DFT results

Formula; Space group; Case; Functional; Remark; Result
Pb4Se3Te; -; sheet; PBEsol; -; "avg. NN distance rNN 2.838 Å; thickness d from the bottommost to the topmost atom 3.127 Å; a 4.381 Å; cell parameter along the b axis 8.753 Å; avg. 1NN shell distance (Pb site) 3.016 Å"
Ti₆Fe₂Co₃Ir; I4mm; -4.5% biaxial strain in the (110) plane; PBEsol; -; "DOS near EF (about ±0.4 eV) 0.991 states/eV per atom; near-EF spin polarization 3.13 %; maximum local spin moment 0.245 μ_B; strain-induced change in total energy 38.05 meV atom⁻¹; average in-plane normal stress (+ tensile, − compressive) -9.162 GPa"
InGa₂BSb₄; R3m; -; r2SCAN; -; formation enthalpy 0.07 eV atom⁻¹
V₂TiSi₂C₅; P3m1; +0.5% biaxial strain in the (0001) plane; PBEsol; -; "strain-induced change in total energy 0.643 meV atom⁻¹; average in-plane normal stress (+ tensile, − compressive) 1.960 GPa"
Cu₂ZnGeS₂Te₂; C2; -1.2% biaxial strain in the (001) plane; HSE06; -; calculated bandgap energy 1.10 eV
Cu₃TaS₃Te; R3m; -; PBEsol; -; "direction-averaged hole mass mh (harmonic mean) 0.575 m_0; VRH shear modulus G 27.79 GPa; E_VRH 68.96 GPa; C11 76.51 GPa; C12 22.31 GPa"
CsNaOsO4; I-4; +1% uniaxial strain along [001]; PET-OMat-S (machine-learned potential); -; cell volume per atom 24.7 Å³ per atom
La₂Mg₅Si₃; P4mm; -; PBEsol; -; formation enthalpy -0.39 eV atom⁻¹
Zr₂Ni₄GaSb; P3̄m1; -; MACE-MPA-0 (machine-learned potential); -; bulk modulus B 156 GPa
CoAgNi₆; P2/m; -; SevenNet-l3i5 (machine-learned potential); -; min. optical phonon freq. at Γ (imag. as negative) 65.28 cm-1
In2Ga2GeO8; C2/m; -3% biaxial strain in the (001) plane; PBEsol+D3; -; conduction-band effective mass 0.24 m_0
CdGePSb; P1; P1 order with 58% unlike pairs; r2SCAN; -; E − E(I212121 ordering) -7.991 meV atom⁻¹
Cu₄P₃Te₄; P1̄; -; PBEsol; -; cell volume per atom 21.8 Å³ per atom
Sc₂TiN₃; Cmmm; -; PBEsol; -; "DOS near EF (about ±0.4 eV) 0.212 states/eV per atom; VRH shear modulus G 185.1 GPa; E_VRH 441.4 GPa; VRH Poisson's ratio 0.193; longitudinal acoustic velocity (polycrystalline average) 10.09 km s⁻¹; polycrystalline shear wave velocity 6.227 km s⁻¹"
Sn₃Mn₃Se₂Te₄; P3m1; -; vdW-DF; -; "DOS near EF (about ±0.4 eV) 0.431 states/eV per atom; near-EF spin polarization -28.92 %; maximum local spin moment 4.631 μ_B"
Cu₂ZnSi₂; C2/m; on the lattice of Ag2ZnSi2; r2SCAN; -; DOS near EF (about ±0.2 eV) 0.406 states/eV per atom
ordered Mg₀.₂₅Cd₀.₇₅Po; P4̄3m; -; PBEsol; -; "VRH shear modulus G 10.15 GPa; E_VRH 27.73 GPa; C11 42.71 GPa; C12 30.27 GPa; C44 14.10 GPa; VRH Poisson's ratio 0.366"
Mg₃NbAu₄; P4/mmm; -; PBEsol; -; "a 3.090 Å; c-axis lattice parameter 14.36 Å; density ρ 11.55 g/cm^3; avg. NN distance rNN 2.821 Å"
In₃Te₂; R3̄m; at 2 GPa; r2SCAN; -; "a 4.303 Å; c-axis lattice parameter 27.52 Å; density ρ 6.769 g/cm^3; avg. NN distance rNN 3.050 Å; minimum distance from In to its nearest neighbors 3.029 Å; d_max from In to its first coordination shell 3.132 Å"
C14H8Hg2I4S6; P-1; +2.25% biaxial strain in the (001) plane, other dimensions held; r2SCANh; -; calculated bandgap energy 2.72 eV
Cr₂NbWN₄; P3m1; +0.8% biaxial strain in the (0001) plane; MN15-L; -; DOS near EF (about ±0.2 eV) 0.363 states/eV per atom
MgCd₃Zn₂S₆; P3m1; on the lattice of MgCd3Zn2Se6; HSE06; -; conduction-band effective mass 0.18 m_0
RuBi₂AlO₆; R3̄; -; PBEsol; -; bulk modulus B 160 GPa
NaEuAg₂Cu₂Ge₄; C222; -; HSE06; doubtful; near-EF spin polarization 1.51 %
Ga₄Al₃P₂As₅; Imm2; -; vdW-DF2; -; conduction-band effective mass 0.10 m_0
NaCdPS₄; I4̄; -; GW (G0W0@HSE06); -; calculated bandgap energy 4.82 eV
CrIr₃; Pm3̄m; +1.5% uniaxial strain along [111]; TPSS; -; "DOS near EF (about ±0.2 eV) 0.718 states/eV per atom; ⟨vF⟩ 5.685 10⁵ m/s; near-EF spin polarization 42.20 %; maximum local spin moment 1.866 μ_B; strain-induced change in total energy 6.087 meV atom⁻¹; uniaxial stress σ (positive in tension) 9.403 GPa"
Mn₂Co₃Ge; P6₃/mmc; -; r2SCAN; -; magnetization M 2.05 μB per atom
Ga₅Al₂Sb₇; I4̄m2; -; LDA; doubtful: it includes the strain energy of another functional's geometry; formation enthalpy -0.13 eV atom⁻¹
Zr₂SnS₆; P3̄m1; -1.2% biaxial strain in the (0001) plane; AK13; -; conduction-band effective mass 0.78 m_0
In₃Al₅N₇P; P3m1; -; PET-OMAD-S (machine-learned potential); without LO-TO splitting; highest-frequency Γ mode without LO–TO splitting 786 cm-1
ordered SnS₀.₅Se₁.₅; C2/m; C2/m order with 46% unlike pairs; HSE06+D3(BJ); -; calculated bandgap energy 2.40 eV